Calculated properties

Task: estimate the r²SCAN+rVV10 result for an unsupported 6-cation-layer ZrO₂ (101) slab cleaved from the tetragonal P42/nmc phase (indexed on a 3.6 × 3.6 × 5.2 Å cell, 1×2 cell, bare, doped with 2 Y for Zr and 1 O vacancy per 91 Å² cell, dopants in the outermost cation layer) (remark: not checked against measurements).
Answer: dopant solution energy (bixbyite Y₂O₃ consumed, monoclinic ZrO₂ formed) -0.835 eV per Y and doping-induced shift of the dopant-side vacuum level relative to the far-side vacuum level -0.40 eV